LDA gives RbSnAs (P63mc) an electron effective mass of 0.13 m_e.